DFT results

1. trigonal YMg2Ga3 [P-3m1]: r2SCAN plasma energy 6.47 eV, vF,rms 8.85 ×10⁵ m/s, figure of merit ρ0λ 10.8 ×10⁻¹⁶ Ω m², minimum plasma frequency 6.15 eV, maximum plasma energy ħω_p 7.07 eV, ρ × λ (best axis) 9.19 ×10⁻¹⁶ Ω m²